Calculated properties

non-polar orthorhombic Hf₀.₅Zr₀.₅O₂ (space group Pbcn) co-doped with 12.5 cat.% Al and 12.5 cat.% Nb, stress-free, one quasi-random Hf12Zr12Al4Nb4O64 cell / r2SCAN+rVV10 / mean Bader charge of Al: 2.60 e / mean Bader charge of Hf: 2.73 e / mean Bader charge of Zr: 2.70 e / mean Bader charge of Nb: 2.89 e / mean Bader charge of O: -1.36 e
gaseous GeH3(CF3)⁺, doublet, cation of: (trifluoromethyl)germane / ωB97X-D3(BJ) / Hirshfeld charge on the Ge atom: 0.56 e / Hirshfeld charge on each H atom: 0.02 e / Hirshfeld charge on the trifluoromethyl ligand: 0.37 e / Hirshfeld spin population on the Ge atom: 0.24 / Hirshfeld spin population on each H atom: 0.01 / Hirshfeld spin population on the trifluoromethyl ligand: 0.71
reaction CH₃C(C)CHC(CH₂)CH₃* + O* → CH₃C(C)CHC(CH)CH₃* + OH* on the Ru(0001) surface / r2SCAN+rVV10//rev-vdW-DF2 (remark: not checked against measurements) / reaction energy (each species adsorbed separately): 0.20 eV
SiCl₂CH₂CHCH₂* → SiClCH₂CHCH₂* + Cl* step on the Si-terminated IrSi(011) slab (axes b < a < c) / harmonic transition-state theory on r2SCAN+rVV10//rev-vdW-DF2 (remark: the same calculation in rev-vdW-DF2 missed its lab check on barriers; no saddle was found on the path) / log10 of the forward rate constant in s⁻¹ (200 °C): 13.0 / log10 of the forward rate constant in s⁻¹ (300 °C): 13.1 / log10 of the forward rate constant in s⁻¹ (400 °C): 13.1 / log10 of the backward rate constant in s⁻¹ (300 °C, per site at unit coverages): 6.7
aqueous cleavage of the As-O bond of As(OH)2-OAs(OH)2 (a cluster model of the native oxide of a III-V compound of As) by F⁻, 3 further explicit waters, etchant at 1 mol/L, associative path / ωB97M-V/C-PCM//B3LYP-D4 (remark: this method missed its lab check) / Gibbs energy of the reactant complex relative to the separated reactants (25 °C): 1.4 kJ/mol / Gibbs energy of the intermediate relative to the separated reactants (adduct, 25 °C): 33.9 kJ/mol / Gibbs energy of the second transition state relative to the separated reactants (As-O breaks, 25 °C): 51.6 kJ/mol / Gibbs energy of the product complex relative to the separated reactants (25 °C): 15.1 kJ/mol
gas-phase insertion pathway from CrO₂Cl₂ + SiH₂ to CrO₂(SiH₂Cl)Cl / ωB97X-D3(BJ) (remark: a species has a lower, rearranged form) / reaction entropy at 298 K and 1 bar: -135.5 J/(mol K) / zero-point contribution to the reaction enthalpy: 14.9 kJ/mol
low-density a-InGaZnO₄ model with ρ = 4.75 g·cm⁻³, O atom (bonded to 1 In and 3 Zn; 3.46 Å from the defect) at an O vacancy holding two H (charge +2; as one H on metal and a hydroxyl; the missing O was bonded to 2 In, 1 Ga and 1 Zn; nearest metals Zn at 2.0 Å, Ga at 2.1 Å, In at 2.6 Å, In at 2.7 Å and Ga at 3.3 Å) / HSE06 on r2SCAN geometries (remark: such values missed their lab check; a learned potential made the glass) / quadrupole coupling C_Q of ¹⁷O: -1.80 MHz
CoCp2 adsorbed on hydroxylated hexagonal La2O3(0001), with 10.0 OH per nm², coverage 0.83 per nm², intact / r2SCAN+rVV10 (remark: not checked against measurements; one of several forms of this termination; the surface is metastable, as it has a lower form) / adsorption energy (negative if bound): -0.78 eV